{"compound": "rutile stannic oxide", "space_group": "P4₂/mnm, tetragonal", "system": "substitutional W impurity at the Sn site (W_{Sn}), charge +1, spin 1/2, about D2h symmetry, nucleus: Sn with 6 O at 2.05 to 2.10 Å, 3.22 Å from the atom with the most spin, mean of 2 alike", "method": "HSE", "remark": "sensitive to the k-mesh", "net spin on the atom (in its Voronoi cell) [electrons]": 0.023, "net s spin on the atom (in its PAW sphere) [electrons]": 0.026, "net p spin on the atom (in its PAW sphere) [electrons]": 0.009, "net d spin on the atom (in its PAW sphere) [electrons]": 0.002, "net f spin on the atom (in its PAW sphere) [electrons]": 0.001}